Calculated properties

YAu in Cmcm, (100) surface, 7.4 Å film / HSE06 / computed energy gap 0.00 eV
LaAuZnAs2 in P3m1 / r²SCAN / formation energy from the elements -0.82 eV per atom
WMo$_4$S$_5$Se$_5$ in Cm, nanosheet, layer number N = 1 / r²SCAN+D3(BJ) / avg. NN distance r$_{NN}$ 2.439 angstrom / distance between the outermost atomic planes 3.414 angstrom / length of lattice vector a 3.240 angstrom / b 28.00 angstrom
Zn$_2$Lu$_2$AlGaSe$_2$Te$_6$ in P1 / r²SCAN / m$_e$* 0.40 m₀
Pd$_7$SnGe$_2$(100) slab in I4/mmm, thickness t = 4.0 Å / r²SCAN+SOC / work function 4.77 eV
Pb$_2$CdS$_2$Se in P1 / GAM / m$_e$* 0.28 m₀
WSSe, nanosheet / r²SCAN / ionization energy 5.58 eV
NaBa2RuO6 in Fm-3m, (110) surface, 8.7 Å film / HSE06 / highest spin magnetic moment among all atomic sites 0.638 μ_B